Calculated properties

Mn3 Os1 V4 in #47, without spin polarization by r²SCAN -> shear modulus 143 GPa, Young's modulus E 366 GPa
Mg1 O4 S1 in #62 by r²SCAN -> shear modulus 50 GPa, Young's modulus E 122 GPa
Cu1 In1 Ti2 in #139 by r²SCAN -> shear modulus 57 GPa, Young's modulus E 148 GPa
Mg1 N3 Ta2 in #193 by r²SCAN -> shear modulus 220 GPa, Young's modulus E 529 GPa
pyrochlore Dy₂Mo₂O₇ by r²SCAN -> shear modulus 88 GPa, Young's modulus E 231 GPa
cubic RbPbCl₃ by r²SCAN -> shear modulus 10 GPa, Young's modulus E 25 GPa
C1 Mn3 W3 in #227 by r²SCAN -> shear modulus 143 GPa, Young's modulus E 349 GPa
half-Heusler ScPdSb in F-43m by r2SCAN+rVV10 -> shear modulus 52 GPa, Young's modulus E 135 GPa